gas-phase reaction BHMe2 → BMe2 + H; a collision-limit estimate on ωB97M-V//PBE0-D3(BJ) (remark: not checked against measurements); log10 of an upper bound on the high-pressure rate constant in s⁻¹ (200 °C) -31.5; log10 of an upper bound on the high-pressure rate constant in s⁻¹ (300 °C) -23.1; log10 of an upper bound on the high-pressure rate constant in s⁻¹ (400 °C) -17.1